First-principles data

At the DFT (LDA) level, Ge incorporated on the O sublattice in VO2(R) (site fraction 1/16) shows an electronic DOS in a window of about ±0.4 eV centered on the Fermi energy of 0.500 states/eV per atom, a spin polarisation of the electronic states near the Fermi level of 61.81 %, a total spin magnetic moment of the cell of 11.98 μB and a largest single-site spin moment (m_max) of 1.579 μB.

At the MS-B86bl level, Sn substituting for Ga (site 2 of 3) in Ca2Au3Ga4Al (C222) (1 in 12) (remark: doubtful: it includes the strain energy of another functional's geometry) shows a substitution energy E_sub of 0.22 eV.

According to PET-MAD-S 1.6 (machine-learned potential), orthorhombic CaAuZn2 (Cmcm) has a bulk modulus of 65 GPa.

According to CAM-B3LYP, triclinic Zn3Cd3SnGe5As12 (P1) (remark: doubtful: it includes the strain energy of another functional's geometry) has an energy relative to the composition-weighted average of ZnCdGe2As4 and ZnCdSn2As4 in their P1 forms of 3.280 meV atom⁻¹.

According to r2SCAN+rVV10, neutral interstitial Nb in monoclinic YNbO4 (P2/c) (supercell size: 24 atoms, reference: pure elements) has an E_form of 3.10 eV.

At the DFT (r2SCAN) level, cubic Ti6ZnAl (Pm-3) shows a lattice parameter a of 5.072 Å, a D_calc of 4.830 g cm⁻³, an average nearest-neighbor distance of 2.595 Å and an avg. distance from Al to its 12 NNs of 2.840 Å.

At the BLYP level, the (10-11) surface of trigonal Ba2SeH2 (P-3m1) (6.9 Å slab) shows a calculated minimum direct band gap of 2.513 eV.

At the rigid-ion Morse (force field) level, the (100) surface of tetragonal TiGeO4 (I-4m2) (7.4 Å slab) shows a specific surface energy of 1.68 J/m².